r2SCAN+rVV10 shifted to the HSE06 gap run on Tl3Ca2US6 (space group C2/m) finished: zero-frequency electronic refractive index = 2.52, optical permittivity ε_opt = 6.33, 589 nm refractive index = 2.70, birefringence Δn at long wavelengths = 0.118, refractive-index anisotropy at 589 nm = 0.142, direct absorption onset at α = 1 μm⁻¹ = 2.83 eV
r2SCAN run on NdAu3Al7 (space group R-3c) (remark: metallic, and in good metals electrons carry most of the heat) finished: ratio of bulk to shear moduli (K/G) = 1.55, longitudinal sound velocity v_L = 5.19 km/s, transverse wave speed c_T = 3.05 km/s, average elastic wave velocity v_m = 3.38 km/s, characteristic Debye temperature Θ = 383 K, amorphous limit of the lattice thermal conductivity = 0.91 W m-1 K-1
r2SCAN run on Mn4RhS8 (space group C2/m) finished: modulus of rigidity (G) = 39.4 GPa, E = 96.7 GPa, Poisson's coefficient ν = 0.23, theoretical density = 4.22 g/cc, hydrostatic bulk modulus = 56.6 GPa, universal elastic anisotropy index = 0.41
r2SCAN run on Tl2Ag2TeS4 (space group C2/m) finished: effective hole mass parallel to b = 0.75 m_e, m* of holes at 10° from the a-axis = 1.5 m_e, effective mass of holes at 10° to the ab-plane normal = 2.0 m_e
r2SCAN run on Ti5Ge3N (space group P63/mcm) finished: shortest Ti–N distance = 2.14 Å, shortest Ti–Ge distance = 2.62 Å, d_NN(Ti–Ti) = 2.62 Å
r2SCAN run on La2MgH8 (space group Immm) finished: m_e*[001] = 0.38 m_e, electron effective mass along the b axis = 0.67 m_e, m_e*[100] = 0.69 m_e
r2SCAN+rVV10 shifted to the HSE06 gap run on Li3Pb2USe6 (space group C2/m) finished: computed absorption edge offset above E_g = 0.22 eV, direct absorption onset at α = 10 μm⁻¹ = 2.39 eV, α_direct at λ = 589 nm = 3.8 per μm, maximum theoretical PV efficiency for a 0.5-micrometer-thick absorber (direct absorption only) = 24.1 %
r2SCAN+rVV10 shifted to the HSE06 gap run on C17H18BrO2P (space group P-1) finished: zero-frequency electronic refractive index = 1.77, optical permittivity ε_opt = 3.14, 589 nm refractive index = 1.81, birefringence Δn at long wavelengths = 0.132, refractive-index anisotropy at 589 nm = 0.149, reciprocal dispersive power = 27
r2SCAN+rVV10 shifted to the HSE06 gap run on Li4ZnBr6 (space group Cc) finished: direct absorption onset at α = 1 μm⁻¹ = 5.44 eV, computed absorption edge offset above E_g = 0.02 eV, direct absorption onset at α = 10 μm⁻¹ = 5.98 eV, α_direct at λ = 589 nm = 0.00 per μm, maximum theoretical PV efficiency for a 0.5-micrometer-thick absorber (direct absorption only) = 0.0 %
r2SCAN run on Ba2CaMg3Sn4 (space group P-4m2) finished: Ba 5d partial density of states at the Fermi level per eV per Ba atom = 0.24, Ca 3d partial density of states at the Fermi level per eV per Ca atom = 0.39, Sn 5s partial density of states at the Fermi level per eV per Sn atom = 0.023, Sn 5p partial density of states at the Fermi level per eV per Sn atom = 0.56
HSE06 run on C6H7BrO3 (space group P212121) finished: computed bandgap = 5.36 eV
r2SCAN run on potassium yttrium carbonate (KY(CO3)2) (space group C2/c) finished: elastic stiffness C11 = 97.6 GPa, elastic stiffness C12 = 91.8 GPa, elastic stiffness C13 = 31.7 GPa, elastic stiffness C22 = 141 GPa, elastic stiffness C23 = 14.1 GPa, elastic stiffness C33 = 81.8 GPa
r2SCAN run on ordered BaMg0.2Zn0.8 (space group P4/mmm) (remark: metallic, and in good metals electrons carry most of the heat) finished: ratio of bulk to shear moduli (K/G) = 1.46, longitudinal sound velocity v_L = 2.99 km/s, transverse wave speed c_T = 1.79 km/s, average elastic wave velocity v_m = 1.98 km/s, characteristic Debye temperature Θ = 180 K, amorphous limit of the lattice thermal conductivity = 0.34 W m-1 K-1
r2SCAN+rVV10 run on CsTl2VBr8 (space group P2/m) finished: shortest V–Br distance = 2.49 Å, shortest Tl–Br distance = 3.02 Å, shortest Cs–Br distance = 3.51 Å
r2SCAN run on Mg2NiRh2PdZn2 (space group P-4m2) finished: shortest Ni–Zn distance = 2.58 Å, shortest Rh–Zn distance = 2.58 Å, shortest Mg–Ni distance = 2.60 Å, shortest Mg–Rh distance = 2.60 Å, shortest Mg–Pd distance = 2.63 Å
r2SCAN run on barium zincate (BaZnO2) (space group P3121) finished: average atomic basin volume of barium from Bader analysis = 24.7 Å³, average atomic basin volume of zinc from Bader analysis = 11.3 Å³, average atomic basin volume of oxygen from Bader analysis = 15.6 Å³
r2SCAN run on Hf2IrAu3 (space group P4mm) finished: small-sphere absorption in water over the 400–700 nm range = 7.9 μm²/μm³, small-sphere absorption in water over the 700–1350 nm range = 5.3 μm²/μm³
r2SCAN+U run on Na5Ce2F12 (space group C2/m) finished: computed full band gap of the gapped spin channel = 4.72 eV
r2SCAN+rVV10 run on Ni5GeTe2 (space group I4/mmm) finished: normalized volume derivative of the magnetic moment, (V/M)(dM/dV) = 5.01, hydrostatic bulk modulus = 48.7 GPa
r2SCAN+rVV10 run on CsHg5Br11 (space group C2/m) finished: average Cs Bader charge = 0.85 e, average Hg Bader charge = 0.71 e, average Br Bader charge = -0.40 e
r2SCAN+U run on Ra2LuMoO6 (space group Immm) finished: magnetic moment = 0.00 μB/atom
r2SCAN+rVV10 run on Sr3As2F (space group C2/c) finished: effective hole mass parallel to b = 0.77 m_e, hole effective mass m_h* at 31° from the (100) normal = 1.2 m_e, effective hole mass 10° away from the [10−1] direction = 7.5 m_e
r2SCAN run on CaCu6Ge2 (space group P4/mmm) finished: unscreened free-electron (Drude) plasma energy = 5.71 eV, lowest unscreened intraband plasma energy over electric-field directions = 5.13 eV, lowest plasmon frequency = 14.64 eV, localised surface plasmon Q factor (−ε_1/ε_2) for 633 nm light = 0.51, solar absorptance at zero transmittance = 34 %, luminous transmittance of a 10 nm thick film = 32 %
r2SCAN+rVV10 run on arsenic triselenide (As2Se3) (space group P-3m1) finished: in-plane (ab) electron effective mass = 0.12 m_e, m_e*[001] = 0.47 m_e; vs observed: As2Se3 (phase not stated): electron mass = 0.36 m_e